Calculated properties

Within r²SCAN, monoclinic Li3La2CeS6 (space group C2/m, monoclinic) is found to have an opposite-spin valence band edge below the VBM of 1.86 eV and an absolute difference between majority- and minority-spin CBM energies of 0.06 eV. Within r²SCAN, double perovskite Sr2YbSbO6 is found to have an opposite-spin valence band edge below the VBM of 0.45 eV and an absolute difference between majority- and minority-spin CBM energies of 2.97 eV. orthorhombic LiYb(CN2)2 (space group Pbcn, orthorhombic) was studied in r²SCAN, where its opposite-spin valence band edge below the VBM equals 0.06 eV and its absolute difference between majority- and minority-spin CBM energies equals 3.80 eV. Within r²SCAN, monoclinic Na3CeY2S6 (space group C2/m, monoclinic) is found to have an opposite-spin valence band edge below the VBM of 2.00 eV and an absolute difference between majority- and minority-spin CBM energies of 0.07 eV. rhombohedral cesium gadolinium sulfate (CsGd(SO4)2) (space group R32, rhombohedral) was studied in r²SCAN, where its opposite-spin valence band edge below the VBM equals 0.00 eV and its absolute difference between majority- and minority-spin CBM energies equals 1.65 eV. Within r²SCAN, monoclinic Li3AgPu2S6 (space group C2/m, monoclinic) is found to have an opposite-spin valence band edge below the VBM of 0.37 eV and an absolute difference between majority- and minority-spin CBM energies of 1.37 eV. C12H8Cl2CoN4 (space group Fdd2) was studied in r2SCAN+rVV10, where its opposite-spin valence band edge below the VBM equals 0.22 eV and its absolute difference between majority- and minority-spin CBM energies equals 0.20 eV. orthorhombic Cr2S2IBr (space group Pmm2, orthorhombic) was studied in r2SCAN+rVV10, where its opposite-spin valence band edge below the VBM equals 0.15 eV and its absolute difference between majority- and minority-spin CBM energies equals 1.05 eV. Within r²SCAN, tetragonal Rb2Pd4U6S17 (space group P4/mnc, tetragonal) is found to have an opposite-spin valence band edge below the VBM of 0.87 eV and an absolute difference between majority- and minority-spin CBM energies of 0.38 eV. cubic SrEuTcH6 (space group F-43m, cubic) was studied in r²SCAN, where its opposite-spin valence band edge below the VBM equals 0.61 eV and its absolute difference between majority- and minority-spin CBM energies equals 1.75 eV. Within r²SCAN, Cu2ZnO4 (space group Fd-3m) is found to have an opposite-spin valence band edge below the VBM of 0.36 eV and an absolute difference between majority- and minority-spin CBM energies of 3.38 eV. Within r2SCAN+rVV10, monoclinic C2H8Cl2CoN4S2 (space group Cc, monoclinic) is found to have an opposite-spin valence band edge below the VBM of 0.55 eV and an absolute difference between majority- and minority-spin CBM energies of 1.82 eV. Within r²SCAN, triclinic K2NbSi6O15 (space group P-1, triclinic) is found to have an opposite-spin valence band edge below the VBM of 3.78 eV and an absolute difference between majority- and minority-spin CBM energies of 0.48 eV. BaAg2AlF8 (space group P-1) was studied in r²SCAN, where its opposite-spin valence band edge below the VBM equals 0.37 eV and its absolute difference between majority- and minority-spin CBM energies equals 3.50 eV. Within r2SCAN+U, MgV2O2F6 (space group P1) is found to have an opposite-spin valence band edge below the VBM of 2.13 eV and an absolute difference between majority- and minority-spin CBM energies of 0.86 eV. K4La3NpTe8 (space group R-3m) was studied in r2SCAN+rVV10, where its opposite-spin valence band edge below the VBM equals 0.63 eV and its absolute difference between majority- and minority-spin CBM energies equals 0.13 eV.